Calculated properties

(11-20) TaLi<sub>2</sub>SbO<sub>6</sub> surface (R-3), 7.8 Å film
functional: GGA-PBEsol
VBM depth below vacuum: 7.2 eV

(110) Na<sub>2</sub>PS<sub>3</sub> surface (C2/m), 11.1 Å film
functional: DFT-LDA
electron affinity χ: 2.1 eV